thermal ALD of NbSi₂ on Si-terminated NbSi₂(101̄2) using NbBr₅ and then SiH₃N(CH₃)₂ (doses: 10 Pa for 2 s then 100 Pa for 10 s, with 5 s purges) was studied in a mean-field microkinetic model on r²SCAN+rVV10//rev-vdW-DF2 (worse than guessing on published processes) (remark: this model missed its lab check; some by-products' volatility is assumed; saturation is unsure, as dense layers rebuild the surface; no growth of NbSi2, with solid Nb3Br8 favoured; that may be false, as this functional puts deposition too far uphill; not yet steady), where its net per-cycle Nb growth at 100 °C equals 0.00 atoms/nm² and its net per-cycle Si growth at 100 °C equals 0.00 atoms/nm².